Simulation summary

monoclinic HfO2 (P21/c), Si on Hf's site next to interstitial Li, charge 0, spin 1/2, about C1 symmetry, nucleus: Hf with 7 O at 2.04 to 2.24 Å, 3.37 Å from the atom with the most spin
functional: DFT-HSE06
remark: this charge is never the stable one; the isotropic part lacks core polarization
principal ¹⁷⁷Hf hyperfine value (smallest in size): 11.9 MHz
principal ¹⁷⁷Hf hyperfine value (middle in size): 12.2 MHz
principal ¹⁷⁷Hf hyperfine value (largest in size): 14.9 MHz